Calculated properties

Crystal  Space group  Theory  Heat of formation [eV atom⁻¹]
Y3BiTe2  Immm  r2SCAN+rVV10  -1.43
La<sub>2</sub>IrPd  No. 11  r²SCAN  -0.85
CaPt2Sn2  P4/nmm  r²SCAN  -0.79
RaGdMn<sub>2</sub>O<sub>5</sub>  No. 123  r2SCAN+U  -2.76
Y<sub>5</sub>CoIn<sub>2</sub>  No. 55  r²SCAN  -0.37
ZrTa2NbB4  Pmm2  r²SCAN  -0.83
C16H24CoKO10  R3  r2SCAN+rVV10  -0.45
MnNi<sub>5</sub>Te  No. 123  r²SCAN  -0.07
lanthanum tungsten nitride  No. 160  r²SCAN  -1.20
CaLaAu<sub>3</sub>  No. 63  r²SCAN  -0.85
Y<sub>2</sub>NiGa<sub>7</sub>  No. 99  r²SCAN  -0.54
C4H2Ag2O4  P21/c  r2SCAN+rVV10  -0.52